compound	symmetry	method	mean distance between the Li site and its first-shell neighbors [Å]
Li2H2PCl	#6	PBE+D3(BJ)	2.302